DFT results

Measurements on Si3N4 (Fd-3m) find a bulk modulus of 300 GPa (γ (cubic spinel), polycrystal). Within LDA, gamma-Si₃N₄ is found to have an incompressibility of 313 GPa. Cs2 F6 Th1 [P6̄2m, #189] was studied in PBEsol, where its incompressibility equals 44 GPa. Within PET-MAD-S 1.6 (machine-learned potential), ordered Zr₀.₂₅Ti₀.₇₅Si [Pm, #6] is found to have an incompressibility of 136 GPa. Experiment gives Si (Fd-3m) a bulk modulus of 99 GPa (diamond). diamond cubic Si [Fd3̄m, #227] was studied in r²SCAN, where its incompressibility equals 97 GPa. ordered Cd₀.₂Hg₀.₂Zn₀.₆Te [Cc, #9] was studied in PET-OMAD-S (machine-learned potential), where its incompressibility equals 45 GPa. Within SevenNet-0 (machine-learned potential), Pb2 S2 Ti3 [R3̄m, #166] is found to have an incompressibility of 70 GPa. Al1 In6 Sb7 [R3, #146] was studied in SevenNet-l3i5 (machine-learned potential), where its incompressibility equals 38 GPa. Hg1 La2 [P6₃/mmc, #194] was studied in PET-OMAD-S (machine-learned potential) (remark: doubtful: it relaxed to a cell whose proportions differ from the given one's by over 8%), where its incompressibility equals 45 GPa. Ca1 O6 Pt3 [Cmmm, #65] was studied in MACE-MPA-0 (machine-learned potential), where its incompressibility equals 167 GPa. In the lab, Ge1 S1 (alpha-SnS type, Pnma) shows a bulk modulus of 40.7 GPa. Ge1 S1 [R3m, #160] was studied in RPBE (remark: doubtful: it relaxed to a cell whose proportions differ from the given one's by over 8%), where its incompressibility equals 21 GPa. P1 W1 [I4₁md, #109] was studied in PET-MAD-S 1.6 (machine-learned potential), where its incompressibility equals 253 GPa. Within MACE-MPA-0 (machine-learned potential), Li2TaAsO6 [R-3] is found to have an incompressibility of 158 GPa. Within MACE-MPA-0 (machine-learned potential), HgMnSeTe [P3m1] is found to have an incompressibility of 38 GPa. ordered In₀.₅Ga₀.₅P₀.₇₅Sb₀.₂₅ [Cmm2, #35] (Ima2 order) was studied in PET-OMat-S+D3(BJ) (machine-learned potential), where its incompressibility equals 63 GPa. Within SevenNet-0 (machine-learned potential), ordered Ta₁.₆Nb₀.₄Ge [C2/m, #12] is found to have an incompressibility of 180 GPa. C2 Si1 Ta1 Zr2 [P3m1, #156] was studied in PET-OMat-S (machine-learned potential), where its incompressibility equals 185 GPa.